First-principles data

GaMn₄Ta (space group F-43m) was studied in HISS, where its DOS near EF (about ±0.4 eV) equals 0.293 states/eV per atom, its spin polarization around the Fermi energy equals 19.66 % and its max. atomic spin moment ms equals 3.764 μB.
The (100) surface of MgZnTe2 (space group Pna21) (11.4 Å film) was studied in PBEsol, where its electron affinity χ equals 3.45 eV.
Within r2SCAN+D3(BJ), Cu₂K₃O₄ (space group Cmcm) is found to have a max. atomic spin moment ms of 0.586 μB.
A neutral vacancy on the Al sublattice (next to 8 Ag and 4 Al) in Al₃CuAg₄ (space group P2/m) (32-atom simulation cell) was studied in PBEsol, where its DOS near EF (about ±0.4 eV) equals 0.279 states/eV per atom.
A neutral Pd vacancy (site 1 of 7) in Pt3Pd13 (space group Amm2) (32-atom cell, Pd-rich) was studied in r²SCAN (remark: doubtful), where its formation energy E_f equals 1.32 eV.
InSc₂N₃ (space group P4/nmm) was studied in PBEsol (remark: doubtful: the gap is so narrow that the bands may be crossed or inverted), where its calculated Eg (direct) equals 0.144 eV.
Within HSE12+SOC, the (010) surface of Cd2ZnS2Te (space group Imm2) (4.2 Å film) is found to have a calculated Eg (direct) of 2.421 eV.
The neutral C interstitial in Ga₂Au₂Sr (space group P4/nmm) (30-atom simulation cell) was studied in optB88-vdW, where its DOS near EF (about ±0.4 eV) equals 0.398 states/eV per atom.
The (100) surface of GdAlO3 perovskite (space group Pnma) (5.3 Å film) was studied in HSE12s, where its electron affinity χ equals 2.10 eV.
AlIn₄ScN₆ (space group P3m1) was studied in BEEF-vdW, where its calculated widest DOS gap near the Fermi level EF equals 0.668 eV and its calculated energy gap between occupied and unoccupied states equals 0.668 eV.
Within PET-MAD-S 1.6 (machine-learned potential), a PdSbF₆(001) slab (space group Fm-3m) (4.2 Å thin film) is found to have an E_surf of 0.10 J/m².
Within PBEsol, a (110) film of CaMgYZn (about 10 Å thick, with Ba for the outermost Ca) is found to have a work function of 2.77 eV.